First-principles data

RaRhCuH6 (space group P-6m2); r²SCAN; ρ 6.35 g/cm3; E_hull (compound itself excluded from the hull) 63 meV/atom; energy of cohesion 3.05 eV/atom; D(EF) 0.11 per eV per atom
Cs4NaPbNS3 (space group P-1, no. 2); r²SCAN; computed direct gap Eg^dir 0.34 eV
LaYGa2O6 (space group I4_1/a, no. 88); r²SCAN; V/N 13.0 Å^3/atom
InAlB2O6 (space group C2/c); r²SCAN; net magnetic moment μ 0.00 μ_B/atom
NbNi3Se5 (space group P2_1/m, no. 11); r2SCAN+rVV10; V/N 17.9 Å^3/atom
Si2CO6 (space group R-3); r²SCAN; V/N 14.7 Å^3/atom
NiSi (space group Pmmn, no. 59); r2SCAN+DMFT at 600 K with a fixed double counting; magnetic-ion PDOS normalized to the total DOS at the poorer DMFT gap edge (0 when the gap is absent or determined by a wide band) 0.00 %
LiMgPO4 (space group Pnma), (010) surface; r²SCAN (remark: may be polar); surface energy per unit area 1.44 J m-2